Computed values

Compound & Space group & Case & Theory & Electron affinity [eV] \\
\hline
RbAgO2 & Cmcm & (100) surface, 9.3 Å film & DFT (PBEsol) & 3.09 \\
In$_3$P$_2$As(100) & C2, no. 5 & 12.6 Å thin film & DFT (PBEsol) & 4.15 \\
RbO4I & I41/a & (001) surface, 12.9 Å film & DFT (PBEsol) & 5.17 \\
AlBa$_2$SiP(010) & P2$_1$/m, no. 11 & 17.3 Å thin film & DFT (PBEsol) & 2.79 \\